DFT results

Task: estimate the r2SCAN result for O6 Ta1 Y1 Zr1 (space group Cc).
Answer: theoretical density 7.04 g/cm^3, signed distance to the hull of all other phases (positive above) 35 meV/atom and E_coh per atom 7.46 eV atom⁻¹

Task: estimate the r2SCAN result for TlLuO2 (space group R-3m).
Answer: theoretical density 10.59 g/cm^3, signed distance to the hull of all other phases (positive above) 104 meV/atom and E_coh per atom 5.58 eV atom⁻¹

Task: estimate the r²SCAN+rVV10 result for Ac1 Cl4 Li1 (space group I4₁/a).
Answer: theoretical density 4.02 g/cm^3, signed distance to the hull of all other phases (positive above) 30 meV/atom and E_coh per atom 4.44 eV atom⁻¹

Task: estimate the r2SCAN result for Rh2CdSn (space group Fm-3m).
Answer: theoretical density 11.12 g/cm^3, E_coh per atom 4.19 eV atom⁻¹ and Fermi-level density of states 0.72 per eV per atom

Task: estimate the r2SCAN result for magnesium aluminate spinel (space group Fd3̄m).
Answer: theoretical density 3.58 g/cm^3, signed distance to the hull of all other phases (positive above) -41 meV/atom and E_coh per atom 6.15 eV atom⁻¹
When it is measured, the density is 3.58 g/cm³ (spinel, transparent ceramic) and the cohesive energy is 6.101 eV per atom.

Task: estimate the r²SCAN+rVV10 result for Ag1 Li10 N3 (space group P6̄m2).
Answer: theoretical density 2.05 g/cm^3, E_coh per atom 2.80 eV atom⁻¹ and Fermi-level density of states 0.001 per eV per atom

Q: What does r²SCAN+rVV10 give for Cs2NaInCl6 (space group Fm-3m)?
A: The theoretical density is 3.57 g/cm^3, the signed distance to the hull of all other phases (positive above) is -21 meV/atom and the E_coh per atom is 3.37 eV atom⁻¹.

Q: What does r²SCAN+rVV10 give for F1 Hg1 O2 Se1 (space group P2₁/c)?
A: The theoretical density is 5.65 g/cm^3, the signed distance to the hull of all other phases (positive above) is 61 meV/atom and the E_coh per atom is 2.95 eV atom⁻¹.

Task: estimate the r2SCAN result for Cs1 Hf1 Li1 Te3 (space group Cmcm).
Answer: theoretical density 5.78 g/cm^3, signed distance to the hull of all other phases (positive above) 14 meV/atom and E_coh per atom 3.74 eV atom⁻¹

Task: estimate the r²SCAN+rVV10 result for ThGeO4 (space group I41/a).
Answer: theoretical density 8.05 g/cm^3, signed distance to the hull of all other phases (positive above) 1 meV/atom and E_coh per atom 6.71 eV atom⁻¹
In experiments on it, the density is 7.98 g/cm³ (scheelite (α), directly measured density).

Task: estimate the r²SCAN+rVV10 result for ordered Sc₀.₅Ga₀.₅N (space group P3m1).
Answer: theoretical density 5.10 g/cm^3, signed distance to the hull of all other phases (positive above) 194 meV/atom and E_coh per atom 5.50 eV atom⁻¹

Task: estimate the r2SCAN result for Ca1 H1 Mn1 P1 (space group P4/nmm).
Answer: theoretical density 3.34 g/cm^3, signed distance to the hull of all other phases (positive above) -85 meV/atom and E_coh per atom 3.67 eV atom⁻¹

Q: What does r²SCAN+rVV10 give for Ba2 Si1 Te4 (space group P2₁/m)?
A: The theoretical density is 5.20 g/cm^3, the signed distance to the hull of all other phases (positive above) is 3 meV/atom and the E_coh per atom is 4.04 eV atom⁻¹.
Experiment gives it a density of 5.22 g/cm³ (monoclinic).

Q: What does LDA give for Nb1 O6 Ti1 Y1 (space group P2₁/c)?
A: The theoretical density is 5.34 g/cm^3.

Task: estimate the r2SCAN result for Ir1 Pa3 (space group I4̄2m) (non-spin-polarized).
Answer: theoretical density 15.96 g/cm^3, E_coh per atom 7.01 eV atom⁻¹ and Fermi-level density of states 1.547 per eV per atom

Q: What does r²SCAN+rVV10 give for Bi1 Cl4 Sb1 (space group P1)?
A: The theoretical density is 4.69 g/cm^3 and the E_coh per atom is 2.71 eV atom⁻¹.